Calculated properties

Task: estimate the DFT-PBE result for In3GaAl2Sb6 (P3m1) (remark: doubtful: it includes the strain energy of another functional's geometry).
Answer: E_f -0.1 eV atom⁻¹